At the r2SCAN+U level, monoclinic LiMnPaO₅ [C2/c] shows an electric field gradient Vzz at Li of 0.073 ×10²¹ V/m², an electric field gradient asymmetry η at the lithium nucleus of 0.20, a size of the Li NMR quadrupolar coupling CQ of 0.071 MHz, a highest zero-field quadrupole resonance frequency of the Li nuclei of 0.035 MHz, an electric field gradient Vzz at Mn of -1.92 ×10²¹ V/m² and an electric field gradient asymmetry η at the manganese nucleus of 0.32.